DFT results

Task: estimate the EAM (force field) result for FeCo2Ni [P-6m2, no. 187].
Answer: bulk modulus K 166 GPa

Q: What does HSE06 give for In2PAs [P3m1, no. 156]?
A: The calculated electronic band gap is 0.6 eV.

Q: What does PBEsol give for CsCl-type PdTi (remark: without LO-TO splitting)?
A: The highest-frequency Γ mode without LO–TO splitting is 175 cm-1.

Q: What does PBE+D3(BJ) give for Ga4Te2SeS [P3m1, no. 156] (uniaxial strain ε = -1.6% along [11-20])?
A: The lattice parameter a is 3.893 angstrom, the c-axis lattice parameter is 32.32 angstrom, the mass per unit volume is 5.100 g cm⁻³, the mean distance to the closest neighbouring atom is 2.492 angstrom, the minimum distance from S to its nearest neighbors is 2.428 angstrom and the longest S–neighbour distance in the first coordination sphere is 2.446 angstrom.